{"formula": "ZrTiTe3 (010)", "sg": "P21/m", "case": "7.6 Å film", "xc": "r²SCAN+SOC", "remark": "doubtful: it includes the strain energy of another functional's geometry", "γ_surf [J m⁻²]": 0.6}
{"formula": "TiNiAl6", "sg": "C2/m", "case": "(010) surface, 7.8 Å film", "xc": "LDA", "remark": "doubtful: it includes the strain energy of another functional's geometry", "γ_surf [J m⁻²]": 1.6}
{"formula": "Sr2MgSn (110)", "sg": "Fm-3m", "case": "11.3 Å film", "xc": "TM", "remark": "doubtful: it includes the strain energy of another functional's geometry", "γ_surf [J m⁻²]": 0.6}
{"formula": "YScSb2 (001)", "sg": "Pmmn", "case": "8.4 Å film", "xc": "PBEsol", "γ_surf [J m⁻²]": 1.1}
{"formula": "ZrCo2P2 (100)", "sg": "I4/mmm", "case": "7.3 Å film", "xc": "LDA", "remark": "doubtful: it includes the strain energy of another functional's geometry", "γ_surf [J m⁻²]": 2.5}
{"formula": "WPt5Cu4 (110)", "sg": "P4/mmm", "case": "7.8 Å film", "xc": "r²SCAN+SOC", "remark": "doubtful: it includes the strain energy of another functional's geometry", "γ_surf [J m⁻²]": 2.2}
{"formula": "Sc4RhInGa2", "sg": "R-3m", "case": "(10-10) surface, 5.5 Å film", "xc": "PBEsol", "remark": "doubtful: this method may have relaxed the cell to another structure than the given one", "γ_surf [J m⁻²]": 1.4}
{"formula": "Sc2HfIr2 (11-20)", "sg": "P-3m1", "case": "4.5 Å film", "xc": "HSE06", "remark": "doubtful: it includes the strain energy of another functional's geometry", "γ_surf [J m⁻²]": 1.7}